DFT results

ZrSi2 [Cmcm], (110) surface, 10.7 Å film / GGA-PBEsol / E$_{surf}$: 2.0 J/m2
Li4PbSe2I2 [P4/mmm], neutral Pb-on-I antisite (8-fold site), 36-atom cell / GGA-PBE / average displacement of first-nearest-neighbor atoms away from the defect site: 0.055 Å / maximum host-atom displacement: 0.057 Å
gallium monosulfide, neutral antisite Ga on the S sublattice in a sheet, 36-atom cell, Ga-rich / GGA-PBE / defect formation enthalpy ΔH$_f$: 2.2 eV
beta-elemental tin(100) slab [I4$_1$/amd], 17.3 Å film / GGA-PBEsol (remark: doubtful: it includes the strain energy of another functional's geometry) / E$_{surf}$: 0.5 J/m2; vs lab value: Sn (I41/amd): mean surface energy = 0.685 J/m² (solid-vapour, at the melting point)